Simulation summary

| Formula | System | Functional | Remark | Segregation energy from the same sort of site in bulk CuAl2 (negative if bound) (most stable site) [eV] |
|---|---|---|---|---|
| Mn on the Al site at the (112)[1-10] symmetric tilt grain boundary of θ-CuAl2 | 1.21 at/nm² of solute | RPBE | not checked against measurements; may include another fault beside the boundary; a lower structure may exist | -0.48 |